* cubic In₂Hf₆N (space group Fm-3m, No. 225): DFT-r2SCAN shortest Hf–N bond length 2.27 angstrom, shortest Hf–In bond length 3.14 angstrom